crystal; symmetry; system; theory; result
monoclinic hafnium oxide; No. 14; Oᵢ–Oᵢ, charge +1, spin 1/2, about C1 symmetry, nucleus: O with 1 O at 1.46 Å and 3 Hf at 2.17 to 2.29 Å, part of the defect, 4.71 Å from the atom with the most spin; HSE06; "isotropic ¹⁷O hyperfine coupling a 0.08 MHz; axial ¹⁷O hyperfine coupling b (A∥ = a + 2b) -0.07 MHz; quadrupole coupling eQVzz/h of ¹⁷O -17.8 MHz; field-gradient asymmetry η 0.17; net spin on the atom (in its Voronoi cell) 0.000 electrons"
quartz (silica); No. 154; Al_Si–Al_Si, charge -1, spin 1/2, about C1 symmetry, nucleus: O with 1 Si at 1.58 Å and 1 Al at 1.71 Å, 2.67 Å from the atom with the most spin; PBEsol on HSE06 geometries; "isotropic ¹⁷O hyperfine coupling a -9.27 MHz; axial ¹⁷O hyperfine coupling b (A∥ = a + 2b) -15.5 MHz; quadrupole coupling eQVzz/h of ¹⁷O -2.79 MHz; net spin on the atom (in its Voronoi cell) 0.098 electrons"
α-alumina; -; Cu_Al, charge 0, spin 1, about C3 symmetry, nucleus: O with 3 Al at 1.86 to 1.97 Å and 1 Cu at 2.00 Å, 2.0 Å from the atom with the most spin, mean of 3 alike; PBEsol on HSE06 geometries; "isotropic ¹⁷O hyperfine coupling a -21.0 MHz; axial ¹⁷O hyperfine coupling b (A∥ = a + 2b) -13.6 MHz; quadrupole coupling eQVzz/h of ¹⁷O 2.74 MHz; net spin on the atom (in its Voronoi cell) 0.158 electrons"